{"formula": "bismuth dioxide (BiO₂)", "sg": "#15", "case": "(110) facet, atoms: as cut, against: InP", "xc": "r²SCAN+rVV10", "semilocal ionisation energy [eV]": 5.78, "semilocal electron affinity [eV]": 4.42}
{"formula": "SnGa₄Sb₂Te(110)", "sg": "#111", "xc": "r²SCAN+rVV10", "semilocal ionisation energy [eV]": 4.51, "semilocal electron affinity [eV]": 4.44}
{"formula": "Mo₂Ca₃O₇(010)", "sg": "#36", "case": "against: InP", "xc": "r²SCAN", "semilocal ionisation energy [eV]": 3.35, "semilocal electron affinity [eV]": 2.90, "barrier for electrons from InP without a hybrid [eV]": 1.44, "barrier for holes from InP without a hybrid [eV]": -2.01, "limiting barrier from InP without a hybrid [eV]": -2.01}
{"formula": "cubic barium titanate(100)", "case": "against: water", "xc": "r²SCAN+rVV10", "remark": "from the mean of two faces 4.0 eV apart; the crystal distorts in a learned potential", "semilocal ionisation energy [eV]": 5.04, "semilocal electron affinity [eV]": 2.85, "experiment": "BaTiO3 (phase not stated): electron affinity 3.82 eV (conduction band minimum relative to vacuum)"}